First-principles data

When Rb3NaLiI5 [Imm2] is calculated with DFT-PBEsol, the transverse sound velocity vt of the polycrystalline aggregate is 1.300 km/s and the Debye temperature ΘD from the average sound velocity is 127.8 K. We ran PET-OMAD-S+D3(BJ) (machine-learned potential) on BeHgZn2S4 [R3m] (under uniaxial strain of +1.5% in the [1-100] direction) and found that its cell volume per atom is 18.8 Å³/atom. When SrOCl [C2/m] (fixed CaOCl cell) is calculated with HSE06+D3, the minimum optical phonon frequency ω_min at the Γ point (imaginary modes negative) is 84.18 cm-1. We ran DFT-PBEsol on Ba2CrSbSO5 [I4mm] and found that its cell volume per atom is 14.6 Å³/atom. When BaIn2TeSe3 [C2] ((100) plane strained biaxially by -3%) is calculated with DFT-r2SCAN, the minimum optical phonon frequency ω_min at the Γ point (imaginary modes negative) is 32.03 cm-1, the average ε∞ is 6.364 and the mean long-wavelength refractive index is 2.523. When TmBi2O4Br [P4/mmm] ((001) plane strained biaxially by +1.5%) is calculated with HISS, the maximum spin magnetic moment on a single atom is 1.978 μB. When GaBNSb [P3m1] (+3.6% biaxial strain in the (0001) plane) is calculated with DFT-r2SCAN (remark: doubtful), the c-axis unscreened plasma energy is 1.763 eV and the (ρλ)_c is 87.90 10⁻¹⁶ Ω m². When Sc3AlO [P6_3/mmc] is calculated with DFT-r2SCAN, the E_f is -1.55 eV atom⁻¹.